First-principles data

| Formula | Symmetry | Method | Result |
|---|---|---|---|
| Hf3Al3C5 | R3m | r²SCAN | shear modulus 165 GPa; Young's modulus 392 GPa |
| BaSe2 | I4/mcm | HSE | calculated least direct gap 2.35 eV |